When a neutral W vacancy (V_W) (site 2 of 3) in ordered W0.75Mo0.25Se2 (space group Pmm2, #25) (24-atom cell, chemical potentials of the pure elements) is calculated with vdW-DF-C09 (remark: doubtful: it includes the strain energy of another functional's geometry), the ΔEf is 4.68 eV.

We ran PET-OMat-S+D3(BJ) (machine-learned potential) on a neutral Ti interstitial (Ti_i) in ordered Hf0.25Ti0.75O2 (space group C222, #21) (36-atom cell, chemical potentials of the pure elements) and found that its ΔEf is -0.69 eV.

When a neutral Sn vacancy (V_Sn) in ordered Sn0.5Si0.5O2 (space group P-42_1m, #113) (24-atom cell, chemical potentials of the pure elements) is calculated with MACE-MPA-0 (machine-learned potential), the ΔEf is 9.94 eV.

When a neutral F interstitial in Rb2IrF6 (space group P-3m1) (27-atom cell, from the pure elements) is calculated with DFT-PBE, the ΔEf is -0.65 eV.

When a neutral S vacancy (V_S) (next to 4 Pb and 2 Sn) in SnPb5S4Se2 (space group P-1, #2) (24-atom cell, chemical potentials of the pure elements) is calculated with DFT-PBE, the ΔEf is 1.96 eV.

When a neutral Al vacancy (V_Al) (next to 10 Al and 2 Mo) in Al5Mo (space group R-3c, #167) (48-atom supercell, Mo-rich conditions) is calculated with DFT-PBE (remark: doubtful), the ΔEf is 0.72 eV.

We ran DFT-PBEsol on a neutral Rb vacancy (V_Rb) in orthorhombic perovskite NbRbO3 (30-atom cell, chemical potentials of the pure elements) and found that its ΔEf is 4.42 eV.

We ran DFT-PBEsol on a neutral O interstitial in wurtzite MgO (space group P63mc) (48-atom cell, O-rich) and found that its ΔEf is 1.23 eV.

When a neutral N interstitial in LiC6 (space group P6/mmm) (42-atom cell, Li-rich) is calculated with DFT-r2SCAN, the ΔEf is 5.20 eV.

We ran PBE+D3(BJ) on a neutral Zn vacancy (V_Zn) in Zn2MgO3 (space group P-3m1, #164) (24-atom supercell under +3% (0001) biaxial strain ({111} of the parent cubic lattice), pure-element chemical potentials) and found that its ΔEf is 4.83 eV.

We ran PET-OMat-S (machine-learned potential) on a neutral Th-on-Al antisite (12-fold site) in ThCr4Al8 (space group I4/mmm) (26-atom cell, from the pure elements) and found that its ΔEf is 2.38 eV.

When a neutral Ga vacancy (V_Ga) in GaBAs2 (space group R3m, #160) (28-atom cell, chemical potentials of the pure elements) is calculated with PBE+D3(BJ) (remark: doubtful: it includes the strain energy of another functional's geometry), the ΔEf is 1.78 eV.

When the neutral H interstitial (H_i) in Co6MoTi (space group P-6m2, #187) (24-atom cell, chemical potentials of the pure elements) is calculated with DFT-PBEsol, the ΔEf is -0.14 eV.

We ran MACE-MPA-0 (machine-learned potential) on the neutral B interstitial (B_i) in alpha-Nb2C (space group Pnma, #62) (24-atom supercell, C-rich conditions) and found that its ΔEf is -0.52 eV.

When a neutral P-on-Ru antisite (P_Ru) in RuScP (space group P-62m, #189) (27-atom cell, chemical potentials of the pure elements) is calculated with PET-MAD-S 1.6 (machine-learned potential), the ΔEf is 1.13 eV.

When the neutral Cu interstitial (Cu_i) in ordered Ge0.2Si0.8 (space group Cm, #8) (30-atom supercell, Si-rich conditions) is calculated with DFT-PBEsol (remark: doubtful: it includes the strain energy of another functional's geometry), the ΔEf is 1.31 eV.

We ran PET-MAD-S 1.6 (machine-learned potential) on a neutral Mg interstitial in MgAl2 (space group P-3m1) (24-atom cell, Al-rich) and found that its ΔEf is 3.29 eV.

When a neutral W vacancy (Vac_W) in VWS2Se2 (space group P3m1, #156) (24-atom cell, chemical potentials of the pure elements) is calculated with PET-OMat-S (machine-learned potential) (remark: doubtful: it includes the strain energy of another functional's geometry), the ΔEf is 4.87 eV.

We ran MACE-MPA-0+D3(BJ) (machine-learned potential) on a neutral Mo vacancy (site 1 of 2) in W2Mo2SSe7 (space group Cm) (24-atom cell, from the pure elements) and found that its ΔEf is 3.88 eV.

When a neutral Pd-on-Se antisite in PdSe2 (space group Pa-3) (24-atom cell, Pd-rich) is calculated with DFT-PBE, the ΔEf is 0.38 eV.

We ran MACE-MPA-0+D3(BJ) (machine-learned potential) on a neutral Zn vacancy (V_Zn) (next to 3 S and 1 Se) in ordered ZnS0.5Se0.5 (space group R3m, #160) (28-atom cell, chemical potentials of the pure elements) and found that its ΔEf is 3.11 eV.

When a neutral Al vacancy (site 2 of 4) in Al4HfZrC5 (space group R3m) (33-atom cell, from the pure elements) is calculated with DFT-PBEsol (remark: doubtful: it includes the strain energy of another functional's geometry), the ΔEf is 6.30 eV.

When a neutral As-on-In antisite (As_In) in AlIn2PAs2 (space group Cm, #8) (30-atom cell, chemical potentials of the pure elements) is calculated with DFT-r2SCAN (remark: doubtful), the ΔEf is 2.06 eV.

When a neutral F interstitial in W2Mo2Te5SSe2 (space group Cm) (24-atom cell, from the pure elements) is calculated with r²SCAN+rVV10, the ΔEf is -1.52 eV.

We ran r²SCAN+SOC on a neutral Na interstitial (Na_i) in Sn2Na (space group C2/m, #12) (24-atom supercell, Na-rich conditions) (remark: doubtful: it includes the strain energy of another functional's geometry) and found that its ΔEf is 0.71 eV.

When a neutral Sb vacancy (V_Sb) (site 1 of 2) in ordered InP0.4As0.2Sb0.4 (space group Cm, #8) (30-atom cell, chemical potentials of the pure elements) is calculated with DFT (LDA) (remark: doubtful: it includes the strain energy of another functional's geometry), the ΔEf is 2.05 eV.

When a neutral Cu-on-Al antisite (next to 4 Al, 2 Cu and 6 Ta) in TaCuAl (space group Amm2) (36-atom cell, from the pure elements) is calculated with DFT-PBEsol, the ΔEf is 0.58 eV.

We ran DFT-PBEsol on a neutral Ba vacancy (V_Ba) in AlLaBaO4 (space group I4mm, #107) (35-atom cell, chemical potentials of the pure elements) and found that its ΔEf is 8.08 eV.

We ran PET-MAD-S 1.6 (machine-learned potential) on a neutral In vacancy (V_In) (site 1 of 4) in ordered In0.8Al0.2P0.2As0.8 (space group Cm, #8) (30-atom cell, chemical potentials of the pure elements) and found that its ΔEf is 3.94 eV.

When a neutral Cd vacancy (V_Cd) in CdCl2 (space group R-3m, #166) (48-atom supercell, Cd-rich conditions) is calculated with r²SCAN+D3(BJ)-ATM (remark: doubtful: it includes the strain energy of another functional's geometry), the ΔEf is 6.45 eV.

When a neutral Mo interstitial in Ba2MnMoO6 (space group I4/mmm) (30-atom cell, from the pure elements) is calculated with DFT-PBE (remark: doubtful), the ΔEf is 4.56 eV.

We ran MACE-MPA-0 (machine-learned potential) on a neutral Mg vacancy (V_Mg) in MgCaSi (space group Pnma, #62) (24-atom cell, chemical potentials of the pure elements) and found that its ΔEf is 1.54 eV.